Computed values

| formula | symmetry | case | theory | remark | computed Kane energy EP of the lowest direct interband transition [eV] |
|---|---|---|---|---|---|
| La2SeS2 | Pnma | gap: G0W0, wavelength: 589, thickness: 500 | r²SCAN | - | 0.00 |
| LiAgF4 | C2/m | gap: HSE06, wavelength: 589, thickness: 500 | r²SCAN | - | 0.03 |
| tetragonal LiBO2 | - | gap: G0W0, wavelength: 589, thickness: 500 | r²SCAN | - | 0.00 |
| ZrVF6 | Fm-3m | gap: HSE06, wavelength: 589, thickness: 500 | r²SCAN+U | - | 0.00 |
| TlLu2AsSe2 | P-3m1 | gap: HSE06, wavelength: 589, thickness: 500 | r²SCAN | - | 1.84 |
| NbMo2Te5I | R3m | gap: HSE06, wavelength: 589, thickness: 500 | r²SCAN+rVV10 | - | 0.01 |
| K2LiTlCl6 | Fm-3m | gap: HSE06, wavelength: 589, thickness: 500 | r²SCAN+rVV10 | - | 0.00 |
| Lu2MgTiO6 | P21/c | gap: HSE06, wavelength: 589, thickness: 500 | r²SCAN | - | 0.15 |
| DyLuS3 | R3 | gap: HSE06, wavelength: 589, thickness: 500 | GGA-PBE | 4f levels left out | 0.71 |
| TlYSe2 | R-3m | gap: HSE06, wavelength: 589, thickness: 500 | r²SCAN+rVV10 | - | 0.81 |
| Li6Mn3Sn5O16 | Pc | gap: HSE06, wavelength: 589, thickness: 500 | r²SCAN+U | - | 0.00 |
| NaLi2MoF6 | R3 | gap: HSE06, wavelength: 589, thickness: 500 | r²SCAN+U | - | 0.02 |
| Rb2Se3 | Cmc21 | gap: G0W0, wavelength: 480, thickness: 500 | r²SCAN+rVV10 | - | 0.23 |
| LuWN3 | R3c | gap: HSE06, wavelength: 589, thickness: 500 | r²SCAN+rVV10 | - | 0.99 |
| Ca3N2 | R-3c | gap: G0W0, wavelength: 589, thickness: 500 | r²SCAN | - | 2.70 |
| ZnSnF6 | R-3 | gap: HSE06, wavelength: 589, thickness: 500 | r²SCAN | - | 0.00 |
| anti-K2NiF4-type Ca4As2O | - | gap: HSE06, wavelength: 589, thickness: 500 | r²SCAN | - | 4.29 |
| Mg2SnO4 | P4122 | gap: G0W0, wavelength: 589, thickness: 500 | r²SCAN | - | 0.17 |
| LuSBr | Pmmn | gap: HSE06, wavelength: 589, thickness: 500 | r²SCAN+D4 | - | 0.00 |
| chalcopyrite In0.5Ga0.5P | I-42d | gap: HSE06, wavelength: 589, thickness: 500 | r²SCAN+rVV10 | - | 14.88 |
| BaAg2SiSe4 | I222 | gap: HSE06, wavelength: 589, thickness: 500 | r²SCAN+rVV10 | - | 0.07 |
| WOBr4 | I4 | gap: HSE06, wavelength: 589, thickness: 500 | r²SCAN+rVV10 | - | 1.57 |
| NaAgHgO2 | Cc | gap: HSE06, wavelength: 589, thickness: 500 | r²SCAN+rVV10 | - | 0.21 |
| β-BiI | C2/m | gap: HSE06, wavelength: 589, thickness: 500 | r²SCAN+D4 | - | 1.13 |